First-principles data

When Au on Si's site in 3C-SiC (F-43m) (3C polytype, charge +2, spin 1/2, about C3v symmetry, nucleus: C with 3 Si at 1.88 Å and 1 Au at 2.10 Å, with the most spin) is calculated with HSE06, the principal ¹³C hyperfine coupling constant of smallest magnitude is 1.90 MHz, the principal ¹³C hyperfine coupling constant of intermediate magnitude is 1.90 MHz, the ¹³C hyperfine principal value A$_{zz}$ (largest in magnitude) is 111 MHz and the part of the ¹³C hyperfine constant a$_{iso}$ due to core-electron spin polarization is -42.4 MHz.